Simulation summary

According to r²SCAN + spin-orbit coupling, electrons in delafossite copper indium oxide [R-3m] (remark: The undoped crystal's own electrons and holes change the coefficient by 10 μV/K or more up to 10¹⁸ per cm³ at 600 K and up to 10¹⁹ at 900 K, and the second set's often at heavier doping and lower temperature too. Those values hang on the gap, and on giving electrons and holes the same relaxation time. r2SCAN usually makes a gap too narrow. HSE06 gives these bands a gap of 1.68 eV) has a S at carrier concentration 1e+18 cm⁻³ and T = 900 K of -231 μV K⁻¹, a S at carrier concentration 1e+19 cm⁻³ and T = 900 K of -292 μV K⁻¹ and a S at carrier concentration 1e+20 cm⁻³ and T = 900 K of -168 μV K⁻¹.